Calculations on the (11-1) monoclinic GeMoO₄ surface in P2₁/c with r2SCAN+U yield a surface energy σ of 1.4 J/m².
Calculations on the (120) orthorhombic Zr₅Pt₂In₄ surface in Pbam with r2SCAN yield a surface energy σ of 1.5 J/m².
Calculations on the (100) monoclinic TiSi₂O₆ surface in C2/m with r2SCAN yield a surface energy σ of 1.1 J/m².
With r2SCAN, we obtain for the (001) surface of Ta8Pt2C7 in P4/mmm a surface energy σ of 1.2 J/m².
Calculations on the (100) monoclinic Ba₃Ge₂S₂ surface in P2/c with r2SCAN (remark: may be polar) yield a surface energy σ of 0.5 J/m².
Calculations on the (100) orthorhombic Y₂Mn₃Al₉ surface in Cmcm with r2SCAN yield a surface energy σ of 1.4 J/m².
Calculations on the (111) tetragonal LaInSe surface in P4/nmm with r2SCAN+rVV10 yield a surface energy σ of 0.7 J/m².
With r2SCAN+U, we obtain for the (211) cubic Mn₃V₂O₈ surface in P4₃32 (remark: may be polar) a surface energy σ of 1.1 J/m².
With r2SCAN, we obtain for the (130) orthorhombic Ba₃Pt₇Au₈ surface in Cmmm a surface energy σ of 1.2 J/m².
Calculations on the (21-30) hexagonal CdSe surface with r2SCAN+rVV10 yield a surface energy σ of 0.4 J/m².
With r2SCAN, we obtain for the (311) L21 Fe₂TiAl surface a surface energy σ of 2.1 J/m².
Calculations on the (11-3) cryolite-type Na₃ScF₆ surface with r2SCAN+rVV10 yield a surface energy σ of 0.6 J/m².
Calculations on the (110) cubic Ca₃MgS₄ surface in Pm-3m with r2SCAN+rVV10 yield a surface energy σ of 0.8 J/m².
With r2SCAN, we obtain for the (001) triclinic KLa₄AlTiTa₄O₂₀ surface in P-1 (remark: may be polar) a surface energy σ of 0.5 J/m².
Calculations on the (211) tetragonal K₄Cu₂Te₂S surface in I-42m with r2SCAN (remark: perhaps lowered by a distortion) yield a surface energy σ of 0.1 J/m².
With r2SCAN, we obtain for the (210) L21 Co₂FeAl surface a surface energy σ of 2.8 J/m².
With r2SCAN, we obtain for the (102) tetragonal Be₂BPN₄ surface in I-42m a surface energy σ of 2.5 J/m².
With r2SCAN+rVV10, we obtain for the (211) orthorhombic K₂ZnO₂ surface in Ibam a surface energy σ of 0.6 J/m².
Calculations on the (110) surface of PaTaC2 in Pnma with r2SCAN yield a surface energy σ of 2.6 J/m².
Calculations on the (20-21) surface of Fe6Si2P in P-62m with r2SCAN yield a surface energy σ of 1.8 J/m².
Calculations on the (001) surface of La4Cu3Ge2O6 in C2/m with r2SCAN yield a surface energy σ of 0.4 J/m².
With r2SCAN, we obtain for the (10-11) hexagonal PdReN₂ surface in P6₃/mmc a surface energy σ of 2.5 J/m².
With r2SCAN, we obtain for the (001) monoclinic ordered Ge₀.₂₅Si₀.₇₅O₂ surface in Cc (remark: may be polar) a surface energy σ of 1.8 J/m².
Calculations on the (010) surface of AgScHfSe4 in Pm with r2SCAN yield a surface energy σ of 0.5 J/m².